DFT results

PBEsol run on CrFeCN [P3m1, #156], -0.8% biaxial strain parallel to (0001) finished: density of electronic states g(E) within roughly 0.2 eV on either side of the Fermi level = 0.659 states/eV per atom, Fermi velocity averaged over the Fermi surface = 2.408 10⁵ m/s, spin polarization near the Fermi level = -19.18 %, largest atomic spin magnetic moment = 1.230 Bohr magnetons